{"formula": "BaCuO3", "sg": "Pm-3m", "xc": "r2SCAN+rVV10", "remark": "the magnetic order is undecided", "magnetic moment [μB per atom]": 0.08}
{"formula": "barium telluride BaTe3", "sg": "Cmcm", "xc": "the learned potential PET-MAD, at its own relaxed structure and not DFT's", "volume in a learned potential, at its own relaxed structure [Å³ per atom]": 38.63, "formation energy in a learned potential, at its own relaxed structures [eV per atom]": -0.911, "energy above rivals in a learned potential, at its own relaxed structures [meV per atom]": 187}